Computed values

Task: estimate the r2SCAN ΔSCF on r2SCAN+rVV10 geometries result for a surface Si atom (bonded to 3 N; 0.1 Å below the adsorbate-free surface's top heavy atom; one of 2 alike) beside intact adsorbed CO on bare (10-10) β-Si₃N₄ (coverage 0.76 per nm²) (remark: its lab check passed, but had no case like this; a bond of the surface opens).
Answer: initial-state component of the Si 2p3/2 binding energy shift with respect to the substrate line 0.50 eV